We ran r²SCAN on Hf₃TiC₄ (#221) and found that its atomic volume is 12.0 Å^3/atom. We ran r²SCAN on Sr₅GdMg₆O₁₁N (#2) and found that its mass density is 4.88 g/cm3, its decomposition energy (negative if stable) is 128 meV atom⁻¹ and its E_coh is 5.22 eV per atom.